Simulation summary

compound, system, theory, Bader charge on a single Sn atom at 4.6 Å from the defect centre [e]
tetragonal rutile SnO₂, "V_O-V_Sn pair, defect charge of -2", r2SCAN, 2.55